DFT results

| crystal | symmetry | case | functional | remark | substitution energy [eV] |
|---|---|---|---|---|---|
| Zn₄Hg₃Te₇ | P1, triclinic | gallium-for-zinc substitution (site 2 of 4), sublattice concentration 1/8 | HSE06 | doubtful: it includes the strain energy of another functional's geometry | 1.22 |
| tungsten diarsenide | C2/m, monoclinic | rhenium-for-tungsten substitution, sublattice concentration 1/12 | r2SCAN | - | 0.35 |
| Heusler AlCu₂Ti | - | gold-for-aluminum substitution, sublattice concentration 1/8 | r2SCAN+SOC | doubtful: it includes the strain energy of another functional's geometry | 0.26 |
| gray tin (elemental tin) | - | substitutional iridium dopant, sublattice concentration 1/32 | r2SCAN+SOC | - | 1.43 |
| Ni5SnGe | P4/mmm | Si substituting for Ge, 1 in 4 | optB88-vdW | doubtful: it includes the strain energy of another functional's geometry | -0.80 |
| In₃PdPt₁₂ | P4/mmm, tetragonal | cadmium-for-indium substitution (site 1 of 2), sublattice concentration 1/6 | SCAN+rVV10 | doubtful: it includes the strain energy of another functional's geometry | 0.78 |
| Ga₂PdPtTi₂ | P6̄m2, hexagonal | germanium-for-gallium substitution (next to 3 Pd, 2 Pt and 6 Ti), sublattice concentration 1/12 | MACE-MPA-0 (machine-learned potential) | - | -0.01 |
| diarsenic triselenide | C2/m, monoclinic | scandium-for-arsenic substitution (6-fold site), sublattice concentration 1/12 | HSE06+D3(BJ) | doubtful: it includes the strain energy of another functional's geometry | -4.73 |